DFT results

intermetallic Ti2MoFe [P4/mmm] by PET-OMat-S (machine-learned potential) → energy of formation -0.21 eV per atom
YPtNi [P-62m] by r²SCAN → energy of formation -0.82 eV per atom
E-phase TiNiSi by r²SCAN → energy of formation -0.87 eV per atom
magnesium lanthanum phosphide (MgLa2P2) [P4/mbm] by OFR2 (remark: doubtful: it includes the strain energy of another functional's geometry) → energy of formation -1.28 eV per atom
Be2GeSiAsP3 [P1] by PBEsol → energy of formation -0.29 eV per atom
SrCaRuCuZn6 [Cm] by PBEsol → energy of formation -0.09 eV per atom
Sc4FeGa3 [P4/mmm] by PBEsol → energy of formation -0.55 eV per atom
MnAsS4 [C2/m], isolated sheet, 1 layer by r²SCAN (remark: doubtful: it includes the strain energy of another functional's geometry) → energy of formation -0.41 eV per atom
intermetallic Ti3VMo4Pd4 [I4mm] by vdW-DF2 (remark: doubtful: it includes the strain energy of another functional's geometry) → energy of formation -0.28 eV per atom
chromium palladium telluride (Cr2PdTe6) [P-31m], isolated sheet, 1 layer by HSE06 (remark: doubtful: it includes the strain energy of another functional's geometry) → energy of formation -0.36 eV per atom
magnesium scandium oxide (MgSc2O) [R3m] by r2SCAN+D3(BJ) → energy of formation -1.59 eV per atom
Ta2W2S7Se [Cm], sheet, 1 layer by r²SCAN (remark: doubtful: it includes the strain energy of another functional's geometry) → energy of formation -1.02 eV per atom
CoCuAl2 [Cmme] by MS-B86bl → energy of formation -0.41 eV per atom
CoPt2Ni3 [P-3m1] by PBEsol → energy of formation 0.03 eV per atom
intermetallic Ba3Au4Cu2 [C2/m] by r2SCAN+SOC (remark: doubtful: it includes the strain energy of another functional's geometry) → energy of formation -0.59 eV per atom
ordered WSe0.5Te1.5 [Pmc21] by HSE06 (remark: doubtful: it includes the strain energy of another functional's geometry) → energy of formation -0.23 eV per atom